First-principles data

H2Se adsorbed on bare Si(100), with buckled dimers (p(2×2)), coverage 0.85 per nm², reacted: split into SeH (on Si) and H (on Si), 1 Se-H bond opened | r²SCAN+rVV10 | non-local dispersion part of the adsorption energy -0.14 eV
gas-phase reaction SeH(OtBu) → SeH(OH) + Me2C=CH2 | CCSD(T)//PBE0-D3(BJ) (remark: not checked against measurements) | one-step activation enthalpy at 298 K 227.8 kJ mol⁻¹
the reaction N(CH3)2* + CH3OH* → HN(CH3)2* + CH3O* on W(110) | harmonic transition-state theory on rev-vdW-DF2 (remark: this method missed its lab check on barriers) | base-10 logarithm of the per-site forward rate constant in s⁻¹ at 200 °C and unit coverages 7.8 | base-10 logarithm of the per-site forward rate constant in s⁻¹ at 300 °C and unit coverages 8.7 | base-10 logarithm of the per-site forward rate constant in s⁻¹ at 400 °C and unit coverages 9.3 | log10 of the reverse rate constant in s⁻¹ at 300 °C, per site at unit coverages 3.3
amorphous indium gallium zinc oxide with an atomic ratio of In:Ga:Zn = 5:1:6, O atom (bonded to 2 In and 1 Ga; to 3 In and 1 Ga without the defect; 1.73 Å from the defect) at interstitial H (charge +1; as a hydroxyl; nearest metals Zn at 2.5 Å, In at 2.6 Å, In at 2.7 Å, In at 3.1 Å and Ga at 3.2 Å) | LAK on r²SCAN geometries (remark: such values missed their lab check; a learned potential made the glass) | C_Q(¹⁷O) 1.93 MHz
ferroelectric ZrO₂ (space group Pca2_1) doped with yttrium at 12.5% of the cation sites in clusters of neighboring atoms and compensated by vacancies at 3.12% of the oxygen sites, stress-free, Zr28Y4O62 cell, lowest unconstrained path found for polarization reversal in 32 formula units | DFT-LDA (remark: not checked against measurements; the polar phase is strongly distorted) | ΔE_sw (switching barrier) 48.5 meV per formula unit
an adatom of C on free-standing monolayer 2H-MoSe2 | rev-vdW-DF2 (remark: the same atoms are lower as another defect; not checked against measurements) | binding energy of the free neutral atom to the sheet (positive if bound) 2.42 eV
wurtzite AlN in P63mc, Zn on Al's site next to a vacancy of N, charge 0, atom: N with 3 Al at 1.85 to 1.86 Å and 1 Zn at 2.02 Å, 2.0 Å from the defect | HSE06 ΔSCF on r²SCAN geometries (remark: such values missed their lab check) | E_B(N 1s) − E_B(N 1s, perfect crystal) -0.54 eV
hexagonal Hg₃Li in P6₃/mmc, r2SCAN structure | r²SCAN + Boltzmann transport with a constant mean free path (remark: not checked against measurements) | transverse orbital magnetoresistance Δρ/ρ at Bλ = 100 T nm (averaged over three axes) 2.6 % | transverse orbital magnetoresistance Δρ/ρ at Bλ = 1000 T nm (averaged over three axes) 55 % | orbital Δρ/ρ (B ∥ I, three-axis average, Bℓ = 100 T nm) 1.0 % | orbital Δρ/ρ (B ∥ I, three-axis average, Bℓ = 1000 T nm) 18 %
amorphous In-Ga-Zn oxide (In:Ga:Zn = 2:1:1), O atom (neighbours Ga at 1.82 Å (which has 4 O), In at 2.13 Å (6 O), In at 2.31 Å (5 O); 2.36 Å from the defect) at an O vacancy (charge 0; the missing O was bonded to 2 Ga and 1 Zn; nearest metals Ga at 1.4 Å, Ga at 1.5 Å, Zn at 2.1 Å, Ga at 2.8 Å and Ga at 3.7 Å) | r2SCAN meta-GGA (remark: such values missed their lab check; a learned potential made the glass) | C_Q(¹⁷O) -3.31 MHz | η_Q 0.38
aqueous cleavage of the Sn-O bond of Sn(OH)3-OIn(OH)2(H2O) (a cluster model of an oxide of In, Ga, Zn or Sn, such as IGZO or ITO) by oxalic acid, 3 further explicit waters, etchant at 1 mol/L, a path on which the metal first binds the new group | ωB97M-V/SMD//B3LYP-D4 (remark: this method missed its lab check; the metal has fewer neighbors than in many solids, so may react far more easily than its film; the metal may hold too few waters; ωB97M-V's barriers on metals are below measured ones; forms with a further bridge, which can be much lower, were left out) | overall free-energy barrier ΔG‡ (25 °C, largest climb from the reactants or any earlier minimum) 65.7 kJ mol⁻¹ | lg(k/s⁻¹) per bond from Eyring theory at 25 °C and c(etchant) = 1 mol/L 1.3
amorphous oxide of In and Ga in the atomic ratio 2:1, O atom (bonded to 4 In; to 5 In without the defect; 2.92 Å from the defect) at interstitial H (charge -1; as a hydroxyl; nearest metals In at 2.4 Å, In at 2.6 Å, In at 2.7 Å, In at 2.8 Å and Ga at 3.1 Å) | HSE06 on r²SCAN geometries (remark: such values missed their lab check; a learned potential made the glass; metals trap two of the electrons, and in HSE06 such forms are almost never as stable as charge +1) | C_Q(¹⁷O) -2.70 MHz
Ru₂₀Si₈₀ with an amorphous structure, melt-quenched, atoms at rest | r²SCAN + Kubo-Greenwood on PBEsol geometries (remark: this method missed its lab check on glasses; the true value may be far higher, owing to localization; such Si-rich glasses come out far too low; not fully relaxed; a learned potential made the glass) | residual resistivity ρ_0 376 μΩ·cm
electron-attachment-induced NCO loss from gas-phase SiF₂(NCO) giving SiF₂⁻ | PBE0-D3(BJ)//ωB97X-D3(BJ) (remark: not checked against measurements) | thermochemical reaction threshold ΔE(0 K) 2.68 eV
cubic AlSc in Pm3̄m, interstitial chlorine diffusion | PBEsol + harmonic transition-state theory on rescaled r²SCAN geometries and vibrations (remark: not checked against measurements; most of the impurity would be trapped at vacancies, so a measured diffusivity would be lower) | base-10 logarithm of the diffusivity D (m²/s) at 100 °C -24.2 | base-10 logarithm of the diffusivity D (m²/s) at 400 °C -16.2 | base-10 logarithm of the diffusivity D (m²/s) at 800 °C -12.5 | effective activation energy of diffusivity, −k_B d(ln D)/d(1/T), at 400 °C 1.34 eV | log10 D_0 (D_0 in m²/s, T = 400 °C) -6.2
Al(acac)Cl2 adsorbed on Al-terminated θ-CuAl2(001), acac: acetylacetonate | detailed balance with unit sticking on optB88-vdW//rev-vdW-DF2 (remark: the same calculation in rev-vdW-DF2 missed its lab check on binding energies; an adsorbate has partly split) | log10(k_des/s⁻¹) at 200 °C -4.2 | log10(k_des/s⁻¹) at 300 °C -0.1 | log10(k_des/s⁻¹) at 400 °C 2.8
bixbyite indium oxide, Zr_In–V_In center, charge -2, on the In site with 6 O at 2.18 Å and the In site with 6 O at 2.13 to 2.23 Å, atom: O with 3 In at 2.04 to 2.13 Å, 2.5 Å from the defect | HSE06 ΔSCF on r²SCAN geometries (remark: such values missed their lab check) | E_B(O 1s) − E_B(O 1s, perfect crystal) -1.54 eV
surface reaction Cp(ads) → CHCHCHCHCH(ads) on Rh(111) | optB88-vdW//rev-vdW-DF2 (remark: not checked against measurements) | ΔE_r (each adsorbed species calculated separately) 0.44 eV
pristine iridium (111) substrate, surface Ir atom (bonded to 9 Ir, and to Cl and Mo of the adsorbate; 0.1 Å above the adsorbate-free surface's top heavy atom) beside intact adsorbed MoO2Cl2, coverage 0.98 per nm² | r²SCAN ΔSCF on r²SCAN+rVV10 geometries (remark: its lab check passed, but had no case like this; partly dissociated, with a bond stretched by over 18%; at best metastable, as a reacted form is lower) | binding energy of the Ir 4f7/2 photoemission line (zero at the Fermi level, calibrated using one measured line) 60.53 eV | Ir 4f7/2 binding energy shift relative to the substrate peak -0.28 eV | initial-state component of the Ir 4f7/2 binding energy shift with respect to the substrate line -0.32 eV | Ir 4f7/2 core-level shift from the substrate line (final-state part only) 0.04 eV
Pca2₁ HfO₂, (011) film at -1% biaxial strain | r²SCAN+rVV10 | cell volume divided by the number of cation sites 32.73 Å3 | average polar distortion amplitude per anion, measured from the fluorite positions 0.292 angstrom | mean biaxial stress (tension positive) -4.1 GPa
BF adsorbed on Mo(321) with an B precoverage of 23.4 nm⁻², 1.11 nm² cell | rev-vdW-DF2 (remark: the layer has a lower arrangement that the search missed) | Bader charge on the adsorbate (net) 0.07 e | adsorbate-induced work function change 0.22 eV | highest unscaled harmonic adsorbate frequency ω_max 1194 cm-1
ZrSiO4 in I41/amd, vacancy of Zr, charge +1, spin 1/2, about C1 symmetry, nucleus: O with 1 Si at 1.70 Å and 1 Zr at 2.38 Å, with the most spin | HSE06 hybrid DFT (remark: the state is in doubt) | ¹⁷O A_iso -40.6 MHz | anisotropic ¹⁷O hyperfine coupling constant b (A∥ = a + 2b) -131 MHz | quadrupolar coupling constant χ of oxygen-17 -14.9 MHz | quadrupolar asymmetry parameter η_Q 0.34 | spin density integrated over the atom's Voronoi cell 0.891 electrons | N_s↑ − N_s↓ in the atom's PAW sphere 0.012 electrons
a-SiCN:H with 21 at.% H (modeled as Si₄₆N₃₂C₂₆H₂₈), one CO molecule, at one cell's lowest site, centred 2.15 Å from the nearest atom of the undisturbed glass, closest contact O to H 2.08 Å | r²SCAN+rVV10 (remark: not checked against measurements; the glass is a bond-switching model; for the intact gas, which may also react with the glass) | insertion energy (from the gas phase, negative when bound) 0.09 eV | zero-point vibrational energy (ZPVE) correction to the solution energy 0.05 eV
zinc-blende GeSi, Mg_Si defect, ordered model, charge -2 | PBEsol (partly with r²SCAN force constants) + T-matrix (remark: not checked against measurements; the change in the bonds probably reaches beyond the atoms calculated; the real, disordered material conducts heat much less well) | ν_res for phonon scattering 1.9 THz
the reaction TiI4* + AlH2* → AlH2I* + TiI3* on Al-terminated γ-TiAl(110) | harmonic transition-state theory on optB88-vdW//rev-vdW-DF2 (remark: the same calculation in rev-vdW-DF2 missed its lab check on barriers; a bond is so stretched that an adsorbate may be little more than its pieces; the path may rise further; only an estimate, as no saddle converged) | log10 of the reverse rate constant in s⁻¹ at 300 °C, per site at unit coverages -1.4
TiO₂ (anatase, 8 f.u.) with Ti partially replaced by 1 Ca and 2 Ta, lowest arrangement found, stress-free | DFT-LDA (remark: the same calculation in r2SCAN+rVV10 missed its lab check; these methods wrongly put other TiO2 phases below rutile) | energy difference ΔE relative to the rutile structure -27.5 meV per formula unit
hexagonal SiC (silicon carbide) in P6₃mc, struck Si lattice atom, 4H polytype, on one of the polytype's inequivalent sites, bonded to 4 C, 192-atom cell at 0 K, kicked along [1 -0.01 -0.99 -0.23], 4° from pointing at a bonded neighbour, on a line that passes 0.1 Å from the C atom 1.9 Å ahead, one trajectory after a recoil of 20.6 eV | r²SCAN molecular dynamics | instantaneous KE of the primary recoil (t = 37.42 fs) 0.49 eV | instantaneous KE of the primary recoil (t = 54.77 fs) 1.05 eV | instantaneous KE of the primary recoil (t = 84.02 fs) 0.19 eV | instantaneous KE of the primary recoil (t = 123 fs) 0.23 eV | instantaneous KE of the primary recoil (t = 184.74 fs) 0.06 eV | instantaneous KE of the primary recoil (t = 275.71 fs) 0.04 eV
reaction Nb(N(CH3)2)5(g) + 15/2 SiH2I2(g) → NbSi2(s) + 2 SiI4(g) + 7/2 SiI2(g) + 5 HCN(g) + 10 H2(g) + 5 CH4(g) | r²SCAN+rVV10//rev-vdW-DF2 (remark: this method missed its lab check, putting depositions too far uphill) | ZPE-uncorrected reaction energy (electronic energies only) 11.44 eV | thermodynamic driving force as ΔG of reaction at 200 °C, each gas at 1 bar -1.07 eV | thermodynamic driving force as ΔG of reaction at 300 °C, each gas at 1 bar -3.33 eV | thermodynamic driving force as ΔG of reaction at 400 °C, each gas at 1 bar -5.60 eV
unsupported (110) nanosheet comprising 7 cationic layers of c-ZrO₂ (Fm-3m), bare, held to its symmetry | r²SCAN+rVV10 (remark: not checked against measurements; keeps its phase only while its symmetry is held) | surface stress component parallel to the 5.08 Å lattice vector (positive = tensile) -2.17 N/m | surface stress component perpendicular to the 5.08 Å axis (positive in tension) 5.87 N/m | magnitude of the shear component of the surface stress along the 5.08 Å axis 0.03 N/m
Pt in place of one Ru atom 4.2 Å below the Ru/Si-terminated CsCl-type RuSi(110) surface | rev-vdW-DF2 (remark: this method missed its lab check on pure metals) | Pt-for-Ru substitution energy vs. solid platinum and ruthenium 0.64 eV
transition state of the gas-phase silylation Ru(dmpd)2 + SiH4 → Ru(SiH3)(dmpd) + Hdmpd, singlet path; Hdmpd: 2,4-dimethyl-1,3-pentadiene, dmpd: 2,4-dimethylpentadienyl | ωB97X-D3(BJ) | length of the breaking Ru–C bond 2.17 angstrom | bond order (Mayer) of the Ru–C bond undergoing cleavage 1.97 | length of the breaking H–Si bond 2.01 angstrom | bond order (Mayer) of the H–Si bond undergoing cleavage 0.20 | d(Ru–Si) of the forming bond 2.38 angstrom | Mayer bond order between the bond-forming Ru and Si atoms 0.80
gaseous SnH, name: tin monohydride | ωB97M-V//ωB97X-D3(BJ) | Sn 5p character of the orbital vacated on vertical ionization 97 % | √⟨r²⟩ of the orbital emptied upon vertical ionization 1.8 angstrom
Ti in P63/mmc, F trapped at a vacancy, F next to 5 Ti, including the vacancy's formation, F taken from F2 gas | r²SCAN+rVV10 on rescaled r²SCAN geometries (remark: not checked against measurements) | solution energy without ZPE correction -2.29 eV | dissolution energy with r2SCAN zero-point correction -2.26 eV